[SevenNet-l3i5 (machine-learned potential)] Nb2WCN2 in I4mm: heat of formation = -0.5 eV/atom
[DFT (r2SCAN)] Th2BiN2 in I4/mmm: heat of formation = -1.7 eV/atom
[DFT (r2SCAN)] RbV2O5 in Pmmn (remark: doubtful: it includes the strain energy of another functional's geometry): heat of formation = -2.6 eV/atom
[r2SCAN+SOC] monoclinic RbYAg₈ in C2/m (remark: doubtful: it includes the strain energy of another functional's geometry): heat of formation = 0.0 eV/atom
[DFT (LDA)] orthorhombic Na₉Si₄ in Cmcm (remark: doubtful: it includes the strain energy of another functional's geometry): heat of formation = 0.1 eV/atom
[PET-OMAD-S (machine-learned potential)] rhombohedral BePbSTe in R3m: heat of formation = -0.5 eV/atom
[DFT (PBE)] orthorhombic NbCoAs in Pnma: heat of formation = -0.5 eV/atom
[DFT (PBEsol)] ZrSnSe₄, 2D sheet: heat of formation = -0.8 eV/atom
[DFT (PBEsol)] monoclinic GaAl₂N₃ in Cm, 50% unlike-species pairs, Cm ordering: heat of formation = -1.2 eV/atom
[PET-MAD-S 1.6 (machine-learned potential)] monoclinic Ir₄InAlB₄ in C2/m (remark: doubtful: it relaxed to a cell whose proportions differ from the given one's by over 8%): heat of formation = -0.4 eV/atom
[MACE-MPA-0 (machine-learned potential)] cubic CsPbBr₃ in Pm3̄m: heat of formation = -1.5 eV/atom
[DFT (r2SCAN)] trigonal TaV₅CN₅ in P3m1: heat of formation = -1.0 eV/atom
[DFT (LDA)] orthorhombic V₂SiGe in Pmmm: heat of formation = -0.2 eV/atom
[DFT (LDA)] Ga4TeSe2S in P3m1: heat of formation = -0.5 eV/atom
[DFT (PBEsol)] orthorhombic PdPt₂Te₃ in Cmc2₁ (remark: doubtful: it includes the strain energy of another functional's geometry): heat of formation = -0.2 eV/atom
[DFT (PBEsol)] trigonal Ti₃CN₂ in P3̄m1 (remark: doubtful: it includes the strain energy of another functional's geometry): heat of formation = -1.6 eV/atom
[DFT (PBEsol)] Mn5FeSi2 in Amm2 (remark: doubtful: it relaxed to a cell whose proportions differ from the given one's by over 8%): heat of formation = -0.3 eV/atom
[DFT (PBE)] orthorhombic TlCdI₃ in Cmcm: heat of formation = -0.7 eV/atom
[PET-MAD-S 1.6 (machine-learned potential)] tetragonal Li₄NH in I4₁/a: heat of formation = -0.5 eV/atom
[DFT (LDA)] tetragonal Pb₄Se₃Te in P4mm: heat of formation = -0.5 eV/atom
[optB88-vdW] LaZrNO2 in I212121 (remark: doubtful: it includes the strain energy of another functional's geometry): heat of formation = -3.1 eV/atom
[PET-MAD-S 1.6 (machine-learned potential)] orthorhombic In₃PAs₂ in C222: heat of formation = -0.4 eV/atom
[PBE+D3(BJ)] rhombohedral Cd₂PCl in R3m: heat of formation = -0.4 eV/atom
[DFT (PBEsol)] LuNbN₂Br₂, 2D sheet (remark: doubtful): heat of formation = -1.5 eV/atom